Simulation summary

According to AFQMC on cohesion (with the RPA's size correction), tetragonal Sr₂OTe [P4/nmm] has an AFQMC cohesive energy of 4.59 eV/atom and a relative correlation contribution to the cohesive energy of 33 %.

According to AFQMC on cohesion (with the RPA's size correction), BaAgSeF [P4/nmm] has an AFQMC cohesive energy of 4.308 eV/atom and a relative correlation contribution to the cohesive energy of 34 %.

At the AFQMC on cohesion (with the RPA's size correction) level, hexagonal SrAgP [P6₃/mmc] shows an AFQMC cohesive energy of 3.46 eV/atom and a relative correlation contribution to the cohesive energy of 49.6 %.

According to AFQMC on cohesion (with the RPA's size correction), zinc blende AlP has an AFQMC cohesive energy of 4.31 eV/atom and a relative correlation contribution to the cohesive energy of 37.9 %. In experiments on it, the cohesive energy is 4.26 eV per atom (bulk 3D crystal).

According to AFQMC on cohesion (with the RPA's size correction), thortveitite-type Sc₂Ge₂O₇ [C2/m] has an AFQMC cohesive energy of 6.015 eV/atom and a relative correlation contribution to the cohesive energy of 34 %.

At the AFQMC on cohesion (with the RPA's size correction) level, cubic perovskite AgMgF₃ shows an AFQMC cohesive energy of 4.161 eV/atom and a relative correlation contribution to the cohesive energy of 26 %.

According to AFQMC on cohesion (with the RPA's size correction), SrCd2Cl6 [P-31m] has an AFQMC cohesive energy of 3.20 eV/atom and a relative correlation contribution to the cohesive energy of 26.1 %.

At the AFQMC on cohesion (with the RPA's size correction) level, T2-MgAl₂C₂ [P3̄m1] shows an AFQMC cohesive energy of 4.956 eV/atom and a relative correlation contribution to the cohesive energy of 34 %.

At the AFQMC on cohesion (with the RPA's size correction) level, AgAlSeS [Pmm2] shows an AFQMC cohesive energy of 3.82 eV/atom and a relative correlation contribution to the cohesive energy of 39 %.

According to AFQMC on cohesion (with the RPA's size correction), cubic Mg₃ZnS₄ [P4̄3m] has an AFQMC cohesive energy of 3.778 eV/atom and a relative correlation contribution to the cohesive energy of 29 %.

According to AFQMC on cohesion (with the RPA's size correction), K2NiF4-type Ba₂PbO₄ has an AFQMC cohesive energy of 4.871 eV/atom and a relative correlation contribution to the cohesive energy of 45 %.

At the AFQMC on cohesion (with the RPA's size correction) level, trigonal Bi₂O₃ [P3̄m1] shows an AFQMC cohesive energy of 3.87 eV/atom and a relative correlation contribution to the cohesive energy of 74.5 %. When Bi2O3 (P21/c) is measured, the cohesive energy is 3.5977 eV per atom (298.15 K, enthalpy of atomisation at 298 K).